DFT results

Crystal, Symmetry, Theory, Result
AuAg₂TlF₈, "P-1, triclinic", DFT-r2SCAN, splitting of the top two valence bands 0.00 eV
IrMnCrTi, "F-43m, cubic", DFT-r2SCAN, net magnetization 0.50 μB per atom
Co₂ScB₂, "I4/mmm, tetragonal", DFT-r2SCAN, calculated E_gap 0.00 eV
GaPbO₂Cl, "P2₁/m, monoclinic", r2SCAN+rVV10, ⟨q_Bader⟩(Pb) 1.36 e; ⟨q_Bader⟩(Ga) 1.90 e; ⟨q_Bader⟩(O) -1.29 e; ⟨q_Bader⟩(Cl) -0.68 e